Simulation summary

formula  space group  case  functional  remark  result
RuO2  P42/mnm  (001) surface, rutile-type structure, 15.5 Å slab, relaxed in the 1×1 cell, cut between atomic planes 1.55 Å apart, with Ru and O outermost on both sides, for the Ru atom 0.07 Å below the outermost atom  r²SCAN  -  outward displacement from the bulk site -0.15 Å; lateral displacement from the bulk site 0.00 Å; Bader charge 1.66 e; shortest Ru-O distance 1.826 Å
non-crystalline SiO₂ with 4.1 surface OH per nm²  -  reaction O-H* + O-Sb(NMe2)2* → (O)2Sb(NMe2)* + HNMe2 (later ligand exchange; following O-H* + Sb(NMe2)3 → O-Sb(NMe2)2* + HNMe2; the grafted Sb is bonded to one O of the surface), 1.45 nm² surface cell  HSE06-D3(BJ)//r²SCAN+rVV10  not checked against measurements; may be largely strain; one patch of a glass that a learned potential made  reaction energy (to the separated products) 0.82 eV; reaction energy (to the adsorbed products, before desorption) 0.03 eV; desorption energy of the gaseous product 0.79 eV
Mg at the coincidence interface of Ru(0001) with N-terminated WC-type TaN(0001)  -  one solute atom per 1.01 nm², matched at 16:13 surface cells, rotated by 13.9°, TaN strained by 2.2% and 2.2%  r²SCAN  this method missed its lab check; an idealized interface, with no sites tried inside the TaN; the fracture surfaces are metastable  Rice-Wang change in the work of separation per solute atom (negative if embrittling) (solute on the TaN fracture surface) -0.79 eV; change in the work of separation per area (solute on the TaN fracture surface) -0.12 J/m²
a single Al adatom on bare GaAs(110)  -  -  transition-state theory on r²SCAN+rVV10  this method missed its lab check on barriers  rate per path of hopping in the second easiest direction (25 °C) 3.0 s⁻¹; rate per path of hopping in the second easiest direction (100 °C) 850 s⁻¹; rate per path of hopping in the second easiest direction (250 °C) 520000 s⁻¹; rate per path of hopping in the second easiest direction (400 °C) 1.8e+07 s⁻¹